DFT results

According to DFT (r2SCAN), Ti impurity in the Σ5 (001) twist GB of fcc Al (areal solute density 1/0.80 nm⁻²) (remark: this method missed its lab check; may depend on the cell's size) has a min E_seg vs. substitutional solute in bulk Al (E_seg < 0: segregation favored) of -0.26 eV.